Calculated properties

HSE06 gives AuNaKRbF6 [F-43m] a calculated band gap Eg of 0.0 eV.